We ran MS-PBEl on Ca<sub>2</sub>Ag<sub>2</sub>MnNi<sub>7</sub> in Pm and found that its total magnetic moment per atom is 0.56 Bohr magnetons per atom.

When Pt<sub>2</sub>NiAl<sub>3</sub> in P-4m2 is calculated with DFT-PBEsol, the formation energy per atom is -0.63 eV per atom.

We ran hybrid DFT (HSE06) on CaTiAs<sub>2</sub>O<sub>8</sub> in C2/m and found that its computed E<sub>gap</sub> is 3.86 eV.

When TiTa<sub>4</sub>Fe<sub>5</sub> in P4/mmm is calculated with DFT-PBEsol, the bulk modulus B is 232 GPa.

We ran hybrid DFT (HSE06) on Cs<sub>2</sub>AuRhF<sub>6</sub> in Fm-3m (on the lattice of Cs2AgRhF6) and found that its mean nearest-neighbour distance is 2.276 Å and its average Au-site bond length (6 nearest neighbors) is 2.478 Å.

When CH<sub>4</sub>N<sub>2</sub>Se in P-42<sub>1</sub>m (+1% biaxial strain in the (001) plane) is calculated with MACE-MPA-0+D3(BJ) (machine-learned potential), the strain energy per atom is 0.210 meV per atom and the mean in-plane stress σ<sub>∥</sub> (positive = tensile) is 0.239 GPa.

When MoRu<sub>3</sub> in Pmm2 (+1% uniaxial strain along [010]) is calculated with DFT-PBEsol, the mean density of states in a window of roughly ±0.2 eV centred on E<sub>F</sub> is 0.909 states/eV per atom, the average v<sub>F</sub> is 4.608 10⁵ m/s, the strain energy per atom is 2.301 meV per atom and the uniaxial stress (+ tensile, − compressive) is 5.330 GPa.

When K<sub>2</sub>Ga<sub>2</sub>As<sub>3</sub> in P2<sub>1</sub>/c (+2.25% uniaxial strain along [100], other dimensions held) is calculated with DFT-PBEsol, the minimum optical phonon frequency ω<sub>min</sub> at the Γ point (imaginary modes negative) is 26.93 cm⁻¹.

When NaLiSn<sub>2</sub>Cl<sub>6</sub> in R3 is calculated with hybrid DFT (HSE06) (remark: doubtful: it includes the strain energy of another functional's geometry), the formation energy per atom is -1.36 eV per atom.

When HfSn2ZrS8 in C2/m is calculated with PET-OMAD-S (machine-learned potential), the minimum optical phonon frequency ω<sub>min</sub> at the Γ point (imaginary modes negative) is 38.86 cm⁻¹.

We ran DFT (LDA) on RhPdAs in P4/nmm and found that its V/N is 14.9 Å³/atom.

When MgTa2O6 in P42/mnm (-4.5% biaxial strain in the (001) plane, other dimensions held) is calculated with DFT-PBEsol (remark: doubtful), the m<sub>e</sub>* is 1.02 m_0.

We ran r²SCAN+D3(BJ) on TaS<sub>2</sub> in R-3m (at 1 GPa) and found that its mean density of states in a window of roughly ±0.2 eV centred on E<sub>F</sub> is 0.497 states/eV per atom.

We ran hybrid DFT (HSE06) on Pd5Ni in P-62m and found that its computed E<sub>gap</sub> is 0.00 eV.

We ran SG4 on La<sub>3</sub>Ag<sub>2</sub>NiGa<sub>2</sub>Sn in Amm2 and found that its mean density of states in a window of roughly ±0.4 eV centred on E<sub>F</sub> is 0.687 states/eV per atom.

When BaCu2BiSb in Pmmn is calculated with PET-OMat-S (machine-learned potential), the bulk modulus B is 52 GPa.

When Mg<sub>2</sub>HfZrN<sub>4</sub> in P2/m is calculated with DFT (LDA), the computed E<sub>gap</sub> is 1.09 eV.

We ran DFT (r2SCAN) on FeRu<sub>4</sub>In<sub>5</sub> in P4/mmm and found that its total magnetic moment per atom is 0.26 Bohr magnetons per atom.

We ran r²SCAN+D3(BJ)-ATM on C<sub>4</sub>H<sub>6</sub>Cl<sub>10</sub>Ge<sub>4</sub> in P-1 (+1% uniaxial strain along [010]) and found that its strain energy per atom is 0.028 meV per atom and its uniaxial stress (+ tensile, − compressive) is 0.035 GPa.

We ran DFT (r2SCAN) on Na<sub>2</sub>ZnBr<sub>4</sub> in Cmmm and found that its m<sub>e</sub>* is 0.41 m_0.

We ran PET-OMat-S+D3(BJ) (machine-learned potential) on Ga<sub>2</sub>TeSe in P3m1 and found that its V/N is 27.1 Å³/atom.

We ran SCAN on Mg<sub>2</sub>SnZnO<sub>4</sub> in P2/m (at 16 GPa) and found that its V/N is 10.2 Å³/atom.

When AuCl3 in P21/c (+4.5% shear strain between [001] and [010]) is calculated with M08-HX, the computed minimum vertical band gap is 5.227 eV and the median optical transition energy is 11.22 eV.

We ran hybrid DFT (HSE06) on MoWCu2Rh2 in Imm2 (remark: doubtful: it includes the strain energy of another functional's geometry) and found that its formation energy per atom is 0.28 eV per atom.